Computed values

Within HSE, AgInGeSe4 [I-4] is found to have a theoretical bandgap of 2.0 eV. In experiments on AgInGeSe4 (tetragonal), the band gap is 1.58 eV.